RPBE on rescaled r²SCAN geometries predicts that (111) cleavage through a layer of substitutional Cu on Pt sites in platinum (Pt) in Fm-3m (1 Cu per 4 primitive in-plane unit cells (planar density 3.72 × 10¹⁴ cm⁻²), electrically neutral cell, fracture plane between layers initially 2.27 Å apart) (remark: not checked against measurements) has a change in unrelaxed cleavage energy per Cu atom with respect to the pristine crystal of 0.35 eV, a maximum traction under rigid separation (estimated at the r2SCAN peak-traction opening) of 24.5 GPa and a relative change in peak traction compared with the pure crystal, estimated at the r2SCAN peak opening of 4.2 %. RPBE on r²SCAN geometries gives Pd-for-W substitution in amorphous W₂N (average over sites) (remark: not checked against measurements; a learned potential made the glass; some hops end in hardly any well; sites were chosen for an easy hop of the host's atom) an Em into a neighbouring V_W of 0.98 eV and a vacancy-hop activation energy relative to W self-diffusion (migration barrier difference minus binding energy) of -0.66 eV. optB86b-vdW on r²SCAN geometries gives W migration by the vacancy mechanism in NbC in Fm-3m (on Nb's site, paired with a vacancy of Nb) (remark: the same calculation in r2SCAN missed its lab check) a diffusion activation energy at constant vacancy concentration of 4.63 eV. r²SCAN ΔSCF on r²SCAN+rVV10 geometries gives an F atom (in F6Mo; bonded to Mo, and to Zn of the surface) of reacted MoF6 (turned into F6MoO (with O from the slab, on In and Zn)) on amorphous InGaZnO4 with 6.9 OH per nm² (coverage 0.86 per nm²) (remark: its lab check passed, but had no case like this; one small patch, and a learned potential made the glass; the surface is metastable, as it has a lower form; other products may be lower) a BE(F 1s) relative to E_vac of the surface prior to adsorption (single-line experimental calibration) of 689.90 eV. DFT (r2SCAN) gives GaAs (F-43m) with Ge replacing 3.7% of the As atoms (8.1×10²⁰ cm⁻³) (neutral dopants in a periodic supercell, undoped r2SCAN lattice parameters) (remark: not checked against measurements) a change in the Fermi level's distance below the VBM on including SOC (rigid bands of the undoped host holding as many holes) of 0.097 eV. r²SCAN with HSE06 band edges gives Cu in an interstitial position in rutile tin(IV) oxide (under the most favourable growth conditions for the dopant, Δμ_Cu = 0 eV relative to the elemental phase) (remark: a lower state may be missing; not checked against measurements) a charge-state +2 formation energy (EF at the VB maximum) of -2.42 eV, a charge-state +1 formation energy (EF at the VB maximum) of -0.20 eV and a midgap formation energy of 0.44 eV. DFT (r2SCAN) predicts that W on C's site in 3C-SiC in F-43m (charge +2, W relaxed off the site) has a W off-centering distance d_off of 0.93 Å. ωB97X-D3(BJ) gives gaseous CH2Br2⁻ (doublet, in loosely held pieces, anion of: dibromomethane) an energy of zero-point vibrations of 0.630 eV, a lowest harmonic vibrational wavenumber of 38 cm^-1 and a highest normal-mode frequency (harmonic) of 3302 cm^-1. RPBE gives diffusion of the Si vacancy in bulk tetragonal WSi2 (remark: the same calculation in r2SCAN missed its lab check) a migration activation energy of 0.62 eV. r²SCAN+rVV10 gives a freestanding ZrO₂ membrane with (010) faces and 8 cation layers, derived from the polar oIII polymorph (Pca2_1) (P ∥ c, 2 × (O → 2 F) per face, 27 Å² cell) (remark: not checked against measurements) an eff. coordination no., cation layer 1 from the surface, avg. of both faces of 6.6, an eff. coordination no., cation layer 2 from the surface, avg. of both faces of 6.4, an eff. coordination no., cation layer 3 from the surface, avg. of both faces of 6.6 and an eff. coordination no., cation layer 4 from the surface, avg. of both faces of 6.7. hybrid DFT (HSE06) predicts that a Si atom (bonded to 3 O at 1.62 to 1.65 Å; 0.0 Å from the defect's centre; 3.1 Å into the amorphous SiO2 from the interface) at a Si dangling bond (backed by three O) (charge 0; spin moment 1 μB; 3.1 Å into the amorphous SiO2 from the interface) in a stack of SiO₂ on (001) silicon (remark: one small model of the interface) has a q_Si (IAO, ground state) of 1.40 e. r²SCAN ΔSCF on r²SCAN+rVV10 geometries predicts that a surface Si atom (bonded to 3 Si, and to F of the adsorbate; 0.6 Å below the adsorbate-free surface's top heavy atom) beside intact adsorbed CH3F on adsorbate-free Si(100) with buckled Si-Si dimers in a p(2×2) arrangement (coverage 0.85 × 10¹⁴ cm⁻²) has a BE(Si 2p3/2) relative to E_vac of the surface prior to adsorption (single-line experimental calibration) of 105.19 eV, a Si 2p3/2 BE shift from the substrate signal of 0.94 eV, a Si 2p3/2 CLS in the initial-state approximation, relative to the substrate peak of 0.94 eV and a final-state relaxation term in BE(Si 2p3/2) − BE(substrate Si 2p3/2) of 0.00 eV. rev-vdW-DF2//r²SCAN+rVV10 gives the etch step *ReO3 + *F → ReO3F(g) (the Re is an adatom, and takes F from the terrace) on F-covered Re(0001) (1.0 F atoms per nm² on the terrace) (periodic surface cell, 1.05 nm² in area) (remark: not checked against measurements; the product is barely a minimum) an ETS − E_products(ads) of 0.03 eV. DFT (LDA) predicts that tetragonal (P42/nmc) HfO2 (clamped to the polar phase's (001) plane at -3% biaxial strain, in its own lowest orientation) (remark: not checked against measurements) has a shortest lattice parameter of the pseudocubic cell of 4.828 Å, an intermediate pseudocubic lattice constant of 5.027 Å and a max(apc, bpc, cpc) of 5.149 Å. PBEsol ΔSCF on r²SCAN+rVV10 geometries predicts that a surface Co atom (bonded to 7 Si, and to I of the adsorbate; 0.5 Å below the adsorbate-free surface's top heavy atom) beside reacted HI (split into I (on Co and Si) and H (on Co)) on bare CoSi2(111), ending in a Si-Co-Si trilayer (coverage 0.91 per nm²) (remark: its lab check passed, but had no case like this; other products may be lower) has a Co 2p3/2 BE shift from the substrate signal of -0.27 eV. DFT (PBEsol) predicts that the band of the bend of CH bonded to two C and Hf (the 6th highest in wavenumber of 6 such; 3 modes per cell) at the reacting site after the step O-Hf(C5H5)(NMe2)2* → O-HfH(C5H5)(NMe2)* + MeN=CH2 (earlier: HfCp(NMe2)3 binds at O-H and loses NMe2 as HNMe2) on (101)-oriented alpha-cristobalite SiO₂ with 4.9 Q3 Si-OH surface sites per nm² (computational cell 1.6 nm² in area) (remark: such values missed their lab check in r2SCAN+rVV10; the product may have lower forms) has an intensity-weighted mean harmonic frequency of 798 cm^-1. scalar-relativistic CCSD(T) predicts that a pair of neutral Be and C atoms in vacuum (lowest-energy state found, with respect to the isolated atoms) (remark: not checked against measurements) has a V(r = 0.25 Å) of 426.5 eV, a V(r = 0.3 Å) of 284.7 eV, a V(r = 0.35 Å) of 196.8 eV, a V(r = 0.4 Å) of 140.5 eV, a V(r = 0.45 Å) of 103.5 eV and a V(r = 0.5 Å) of 78.57 eV. B2GP-PLYP-D3(BJ)//ωB97X-D3(BJ) gives gaseous Si(NCO)4 (name: tetrakis(isocyanato)silane) (remark: not checked against measurements) a vertical ionisation energy (VIE) of 11.27 eV, an adiabatic ionization energy (AIE) of 10.89 eV, an EA_adiab of 0.46 eV and a vertical detachment energy of the anion of 2.40 eV. ωB97M-V//ωB97X-D3(BJ) predicts that dissociative electron ionisation of an isolated AsCl₃ molecule into AsCl₂⁺, atomic chlorine and 2 outgoing electrons (remark: not checked against measurements) has an Eth (thermochemical, 0 K) of 11.75 eV. hybrid DFT (HSE06) gives Mn at the Zn position in zinc monoxide (ZnO) (charge +1, spin 2, about Cs symmetry, nucleus: O with 1 Mn at 1.94 Å and 3 Zn at 2.00 to 2.02 Å, 1.94 Å from the atom with the most spin) an a_iso(¹⁷O) of -9.98 MHz, an anisotropic ¹⁷O hyperfine coupling constant b (A∥ = a + 2b) of 1.87 MHz, a ¹⁷O nuclear quadrupole coupling e²Qq/h of -1.18 MHz, an EFG asymmetry parameter η of 0.35, a N↑ − N↓ in the atom's Voronoi cell of 0.075 electrons and a s-projected spin magnetization within the atom's PAW sphere of 0.004 electrons. RPBE on r²SCAN geometries predicts that slip by 1/3[2-1-10] on (01-10) in V2AlC in P63/mmc (between atomic planes 0.83 Å apart) (remark: not checked against measurements) has an unstable stacking fault energy γ_usf with relaxation only normal to the slip plane of 2834 mJ/m². ωB97M-V/C-PCM//B3LYP-D4 predicts that the aqueous cleavage of the Hf-O bond of Hf(OH)3-OTi(OH)3 (a cluster model of doped or mixed HfO2) by acid hydrolysis with H3O⁺ (3 extra explicit H2O, [etchant] = 1 M, hydrolysis pathway) (remark: this method missed its lab check; the metal has fewer neighbors than in many solids, so may react far more easily than its film; the metal may hold too few waters; ωB97M-V's barriers on metals are below measured ones; forms with a further bridge, which can be much lower, were left out) has a Δ‡G at 25 °C (greatest increase from the reactants or any preceding local minimum) of 101.4 kJ mol⁻¹ and a log10 of the per-bond transition state theory rate in s⁻¹ at 25 °C in 1 M etchant of -5.0. r²SCAN+rVV10//rev-vdW-DF2 gives Ni(CH2CHCH2)Cp adsorbed on Ni/Si-terminated NiSi(010) (axes b < a < c) (remark: the same calculation in rev-vdW-DF2 missed its lab check on binding energies) a free energy of adsorption with harmonic vibrational contributions at 200 °C and 10 Pa of -1.12 eV, a free energy of adsorption with harmonic vibrational contributions at 300 °C and 10 Pa of -0.83 eV and a free energy of adsorption with harmonic vibrational contributions at 400 °C and 10 Pa of -0.55 eV. scalar-relativistic PBE0 predicts that a pair of neutral N and Cr atoms in vacuum (lowest-energy state found, with respect to the isolated atoms) (remark: not checked against measurements) has a V(r = 1.4 Å) of -2.700 eV. DFT (r2SCAN) gives the Σ7 (321)[-111] symmetric tilt grain boundary in bcc W (mode I loading normal to the GB, 0 K, lateral lattice clamped, bicrystal with 60 sites, narrowest span 5.5 Å, interboundary distance 13 Å, 520 eV cutoff) (remark: not checked against measurements; usually a few % past an instability) an ideal tensile strength (maximum normal stress) of 32.9 GPa. r²SCAN-D4//ωB97X-D3(BJ) gives the gas-phase reaction HfCpCl3 + SiF(OSiH3)3 → HfCpCl2F + SiCl(OSiH3)3 (second reactant: a molecular model of a fluoride; surface modeled: silica) (remark: not checked against measurements) a ΔH of reaction at 298 K of 32.4 kJ mol⁻¹. HSE06 on r²SCAN geometries predicts that an In atom (neighbours O at 2.05, 2.07, 2.16, 2.17 and 2.22 Å; nearest metal Zn at 2.91 Å; 4.12 Å from the defect) at interstitial H (charge 0; as H on metal; nearest metals Zn at 1.7 Å, In at 2.1 Å, In at 3.0 Å, In at 3.1 Å and In at 3.2 Å) in indium zinc oxide (amorphous, 5 In per 1 Zn) (remark: a learned potential made the glass; the structure isn't a minimum in HSE06; this form is never the stable one in HSE06) has a s-projected atomic spin population (PAW sphere) of -0.001 electrons, a spin-up minus spin-down p occupancy of the atom's PAW sphere of 0.000 electrons and a d-orbital spin population in the atom's PAW sphere of 0.000 electrons. harmonic transition-state theory on RPBE//rev-vdW-DF2 predicts that the reaction SiH* → H* + Si* on Si/Ti-terminated C54-TiSi2(131) (axes a < b < c) has a log10 of the rate constant of the forward reaction in s⁻¹ at 200 °C of 11.6, a log10 of the rate constant of the forward reaction in s⁻¹ at 300 °C of 11.9, a log10 of the rate constant of the forward reaction in s⁻¹ at 400 °C of 12.1 and a log10 of the reverse rate coefficient in s⁻¹ per surface site at 300 °C, for unit coverages of the reacting species of 11.4. ωB97M-V on a saddle from the learned potential OrbMol-v2 gives the gas-phase formation of Mo(CH₃)Cl₃ and Al(CH₃)₂Cl from MoCl₄ and Al(CH₃)₃ via ligand exchange (remark: not checked against measurements; DFT didn't confirm this saddle) a transition-state electronic energy relative to the separated reactants (triplet path, step 2 of 2) of -87.8 kJ/mol. HSE06 on r²SCAN+rVV10 geometries predicts that the layered hexagonal polymorph of AlN (kept unbuckled) with scandium on 33.3% of all metal sites and every other basal plane left dopant-free (unstrained Al₃₂Sc₁₆N₄₈ supercell) (remark: this method missed its lab check) has a calculated band-gap energy (counting any defect levels) of 3.37 eV. r²SCAN+rVV10 predicts that ZrCl4 adsorbed on bare Ir(111) (coverage 0.98 per nm², intact) (remark: this method missed its lab check) has an adsorption energy E_ads (negative = exothermic) of -2.41 eV. r²SCAN+rVV10 on rev-vdW-DF2 geometries gives an ordered monolayer of the alcohol C12H26O (R-OH → RO* + ½ H2, R = dodecyl) on (111) face of bare copper (remark: this kind of calculation missed its lab check) a surface coverage that minimizes the energy per molecule (out of 3.64, 4.55 and 5.21) of 3.64 molecules/nm².